formula	symmetry	system	method	result
Cl2F2KRb	Cmcm	-	DFT (PBEsol)	static dielectric constant ε_0 8.6
As2Ga3N	I-4m2	(001)-plane biaxial strain: +0.5%	hybrid DFT (HSE06)	computed min. direct gap 0.304 eV